Computed values

Q: What does rSCAN give for AsO₄Ta (space group Pmn2₁, orthorhombic) (constrained to the SbTaO₄ lattice)?
A: The calculated band gap is 2.53 eV.